| Compound | Space group | Case | Method | Remark | Result |
|---|---|---|---|---|---|
| ordered PbZr₀.₂₅Ti₀.₇₅O₃ | I4mm, no. 107 | temperature: 300 | Boltzmann equation in the hybrid HSE06 | - | ratio of the best direction's lattice thermal conductivity to the worst's at 300 K by the Boltzmann equation in HSE06 1.53; mean width of the phonons, as a share of their frequency, at 300 K by the Boltzmann equation in HSE06 5.20 % |
| CaLa2CoO6 | R-3 | - | Boltzmann equation in the hybrid HSE06 | without scattering by spins | ratio of the best direction's lattice thermal conductivity to the worst's at 300 K by the Boltzmann equation in HSE06 1.11; lattice thermal conductivity in its worst direction at 300 K by the Boltzmann equation in HSE06 2.14 W/(m K); mean lattice thermal conductivity in HSE06 at 300 K 2.27 W/(m K) |
| CuCo₂P₂O₈ | P1̄, no. 2 | - | Boltzmann equation in the hybrid HSE06 | without scattering by spins | ratio of the best direction's lattice thermal conductivity to the worst's at 300 K by the Boltzmann equation in HSE06 1.62; lattice thermal conductivity in its worst direction at 300 K by the Boltzmann equation in HSE06 6.61 W/(m K); mean lattice thermal conductivity in HSE06 at 300 K 8.92 W/(m K) |
| SnIn₅Sb₃Te | P1, no. 1 | - | Boltzmann equation in the hybrid HSE06 | k-mesh untested | ratio of the best direction's lattice thermal conductivity to the worst's at 300 K by the Boltzmann equation in HSE06 1.02; lattice thermal conductivity in its worst direction at 300 K by the Boltzmann equation in HSE06 5.88 W/(m K); mean lattice thermal conductivity in HSE06 at 300 K 5.94 W/(m K) |
| HfAsTe | Immm, no. 71 | - | Boltzmann equation in the hybrid HSE06 | without scattering by electrons; metallic, and in good metals electrons carry most of the heat; the lattice part leaves out scattering by electrons, so may be too high | ratio of the best direction's lattice thermal conductivity to the worst's at 300 K by the Boltzmann equation in HSE06 1.44; lattice thermal conductivity in its worst direction at 300 K by the Boltzmann equation in HSE06 11.27 W/(m K); mean lattice thermal conductivity in HSE06 at 300 K 14.3 W/(m K) |
| NiGeO₂ | P1, no. 1 | - | Boltzmann equation in the hybrid HSE06 | without scattering by spins | ratio of the best direction's lattice thermal conductivity to the worst's at 300 K by the Boltzmann equation in HSE06 2.62; lattice thermal conductivity in its worst direction at 300 K by the Boltzmann equation in HSE06 2.21 W/(m K); mean lattice thermal conductivity in HSE06 at 300 K 3.9 W/(m K) |
| V2O3 | C2/c | - | Boltzmann equation in the hybrid HSE06 | without scattering by spins | ratio of the best direction's lattice thermal conductivity to the worst's at 300 K by the Boltzmann equation in HSE06 1.12; lattice thermal conductivity in its worst direction at 300 K by the Boltzmann equation in HSE06 20.89 W/(m K); mean lattice thermal conductivity in HSE06 at 300 K 22.0 W/(m K) |
| Mg₅CuO₆ | C2/m, no. 12 | - | Boltzmann equation in the hybrid HSE06 | without scattering by spins | ratio of the best direction's lattice thermal conductivity to the worst's at 300 K by the Boltzmann equation in HSE06 1.21; lattice thermal conductivity in its worst direction at 300 K by the Boltzmann equation in HSE06 12.13 W/(m K); mean lattice thermal conductivity in HSE06 at 300 K 13.8 W/(m K) |
| Bi₂Sr₂Te₅ | P3̄m1, no. 164 | - | Boltzmann equation in the hybrid HSE06+D3 | relaxed again to a volume 9% smaller than its try's | ratio of the best direction's lattice thermal conductivity to the worst's at 300 K by the Boltzmann equation in HSE06 1.67; share of the lattice thermal conductivity that is tunnelling between modes at 300 K by the Boltzmann equation in HSE06 5.90 %; mean width of the phonons, as a share of their frequency, at 300 K by the Boltzmann equation in HSE06 1.34 %; lattice thermal conductivity in its worst direction at 300 K by the Boltzmann equation in HSE06 1.71 W/(m K); mean lattice thermal conductivity in HSE06 at 300 K 2.47 W/(m K) |
| Ga₂CuAsSe₂ | I4̄m2, no. 119 | - | Boltzmann equation in the hybrid HSE06 | - | ratio of the best direction's lattice thermal conductivity to the worst's at 300 K by the Boltzmann equation in HSE06 1.56; lattice thermal conductivity in its worst direction at 300 K by the Boltzmann equation in HSE06 6.28 W/(m K); mean width of the phonons, as a share of their frequency, in HSE06 at 300 K 1.5 %; mean lattice thermal conductivity at 300 K by the Boltzmann equation in HSE06 8.61 W/(m K) |
| Sn₃La₄ | I4̄3d, no. 220 | - | Boltzmann equation in the hybrid HSE06 | without scattering by electrons; metallic, and in good metals electrons carry most of the heat; the lattice part leaves out scattering by electrons, so may be too high | ratio of the best direction's lattice thermal conductivity to the worst's at 300 K by the Boltzmann equation in HSE06 1.00; lattice thermal conductivity in its worst direction at 300 K by the Boltzmann equation in HSE06 2.06 W/(m K); mean lattice thermal conductivity at 300 K by the Boltzmann equation in HSE06 2.06 W/(m K) |
| SnNd₂Te | I4₁/amd, no. 141 | - | Boltzmann equation in the hybrid HSE06 | without scattering by electrons; metallic, and in good metals electrons carry most of the heat; the lattice part leaves out scattering by electrons, so may be too high | ratio of the best direction's lattice thermal conductivity to the worst's at 300 K by the Boltzmann equation in HSE06 1.32; lattice thermal conductivity in its worst direction at 300 K by the Boltzmann equation in HSE06 15.45 W/(m K); mean lattice thermal conductivity in HSE06 at 300 K 18.8 W/(m K) |
| BiSbSeBr | R-3m | - | Boltzmann equation in the hybrid HSE06+D3 | k-mesh untested | ratio of the best direction's lattice thermal conductivity to the worst's at 300 K by the Boltzmann equation in HSE06 5.87; lattice thermal conductivity in its worst direction at 300 K by the Boltzmann equation in HSE06 0.56 W/(m K); mean lattice thermal conductivity in HSE06 at 300 K 2.39 W/(m K) |